Computed values

Crystal & Space group & Case & Theory & Remark & Energy relative to the R3 order with 100% unlike pairs [meV/atom] \\
\hline
Mg$_{2}$YAsO$_{6}$ & #146 & R3 order with 23% unlike pairs & DFT (LDA) & doubtful: it includes the strain energy of another functional's geometry & 0.490 \\